Simulation summary

Calculations on PdAuF5 [Cm] with r2SCAN yield a formation enthalpy of -1.24 eV/atom. With LDA, we obtain for Er₅C₂N₂ [No. 12] a volume per atom of 15.9 A^3/atom. With r2SCAN, we obtain for ZrTiAl₂ [No. 123] a calculated density of 4.54 g/cm^3, an E_hull (compound itself excluded from the hull) of 58 meV per atom, an energy of cohesion of 4.82 eV/atom and an electronic DOS g(E_F) of 0.78 per eV per atom. With r2SCAN+rVV10, we obtain for CsCu2Sc3Te6 [C2/m] a calculated density of 5.54 g/cm^3, an E_hull (compound itself excluded from the hull) of -9 meV per atom and an energy of cohesion of 4.21 eV/atom. Calculations on Na2GeO3 [Cmc21] with r2SCAN yield a calculated density of 3.35 g/cm^3, an E_hull (compound itself excluded from the hull) of -60 meV per atom and an energy of cohesion of 4.37 eV/atom. In experiments on it, the density is 3.31 g/cm³ (orthorhombic). With r2SCAN, we obtain for Li₂Cr₂Si₂O₁₁ [No. 146] a calculated density of 2.39 g/cm^3, an E_hull (compound itself excluded from the hull) of 20 meV per atom and an energy of cohesion of 5.31 eV/atom. Calculations on Ba₃Ir₂O₉ [No. 166] with PBE yield a volume per atom of 14.3 A^3/atom. With r2SCANh, we obtain for Ra₂AcNbO₆ [No. 12] a net magnetic moment μ of 0.00 μB/atom. Calculations on ReO3-type CaHfF₆ with r2SCAN yield a calculated density of 3.59 g/cm^3, an E_hull (compound itself excluded from the hull) of 26 meV per atom and an energy of cohesion of 5.85 eV/atom. Calculations on V₃CN [No. 70] with r2SCAN yield a formation enthalpy of -0.87 eV/atom. With r2SCAN, we obtain for MnCr₂O₅ [No. 15] a largest atom-resolved magnetic moment of 2.42 μB, a magnetisation μ_0M of 0.00 T and an energy advantage of parallel spin alignment over the best alternative arrangement of -46 meV per magnetic atom. Calculations on Sr₂ZrGeO₆ [No. 225] with G0W0 with the Bethe-Salpeter equation (from r2SCAN) yield a calculated optical energy gap from BSE on top of G0W0 of 5.89 eV, a lowest zero-momentum exciton energy E_X (G0W0/BSE) of 5.89 eV and a calculated E_b of the optical-gap exciton of 0.72 eV.